According to GGA-PBEsol, ScZn3GaSe6 [R3m] has a c44 of 16.64 GPa, a Poisson's ratio (Voigt–Reuss–Hill average) of 0.330, a polycrystalline P-wave velocity of 4.040 km/s, an isotropic aggregate VS of 2.036 km/s and a Debye characteristic temperature from elastic data of 238.8 K. At the PET-MAD-S 1.6 (machine-learned potential) level, Cs5HBr4 [I4/m] shows a c44 of 2.68 GPa, a Γ-point frequency of the computational cell's topmost phonon branch of 431.8 cm⁻¹, a Poisson's ratio (Voigt–Reuss–Hill average) of 0.287, a polycrystalline P-wave velocity of 2.262 km/s, an isotropic aggregate VS of 1.237 km/s and a Debye characteristic temperature from elastic data of 114.6 K. At the GGA-PBEsol level, Ag2CdGeSe4 [I-4] shows a c44 of 19.77 GPa, a Poisson's ratio (Voigt–Reuss–Hill average) of 0.379, a polycrystalline P-wave velocity of 3.614 km/s, an isotropic aggregate VS of 1.593 km/s and a Debye characteristic temperature from elastic data of 181.4 K. According to PET-OMat-S (machine-learned potential), Mn2AlGe [I4mm] has a c44 of 66.92 GPa, a Poisson's ratio (Voigt–Reuss–Hill average) of 0.249, a polycrystalline P-wave velocity of 6.167 km/s, an isotropic aggregate VS of 3.563 km/s and a Debye characteristic temperature from elastic data of 491.9 K. According to PET-OMat-S (machine-learned potential), Cd4HgSe5 [I-4m2] has a c44 of 21.48 GPa, a Poisson's ratio (Voigt–Reuss–Hill average) of 0.347, a polycrystalline P-wave velocity of 3.315 km/s, an isotropic aggregate VS of 1.603 km/s and a Debye characteristic temperature from elastic data of 172.5 K. At the MACE-MPA-0+D3(BJ) (machine-learned potential) level, Be2CdHgS4 [I-4] shows a c44 of 47.44 GPa, a Poisson's ratio (Voigt–Reuss–Hill average) of 0.322, a polycrystalline P-wave velocity of 4.864 km/s, an isotropic aggregate VS of 2.493 km/s and a Debye characteristic temperature from elastic data of 314.1 K. At the PET-OMat-S (machine-learned potential) level, TaGa2Al [I4/mmm] shows a c44 of 84.18 GPa, a Poisson's ratio (Voigt–Reuss–Hill average) of 0.234, a polycrystalline P-wave velocity of 5.162 km/s, an isotropic aggregate VS of 3.042 km/s and a Debye characteristic temperature from elastic data of 399.0 K. According to SevenNet-l3i5 (machine-learned potential), Ba2SbZnN [P4/mmm] has a c44 of 10.26 GPa, a Poisson's ratio (Voigt–Reuss–Hill average) of 0.310, a polycrystalline P-wave velocity of 3.352 km/s, an isotropic aggregate VS of 1.758 km/s and a Debye characteristic temperature from elastic data of 186.6 K.